First-principles data

(111) face of bare nickel, ordered monolayer of the thiol C18H38S (R-SH → RS* + ½ H2, R = octadecyl), 3.85 molecules per square nanometre, with 1 in the computational cell | rev-vdW-DF2 (remark: not checked against measurements; uncertain by about 0.2 μB) | adsorption-induced change in the spin magnetic moment of the ferromagnetic slab: -0.4 μB per molecule
bare Co(0001), ordered monolayer of the phosphonic acid C11H26NO3P (R-PO(OH)2 → RPO3H* + ½ H2, R = 11-aminoundecyl), 3.81 molecules per nm², 1 per cell | BEEF-vdW on rev-vdW-DF2 geometries (remark: not checked against measurements; uncertain by about 0.2 μB) | adsorption-induced change in the spin magnetic moment of the ferromagnetic slab: 0.1 μB per molecule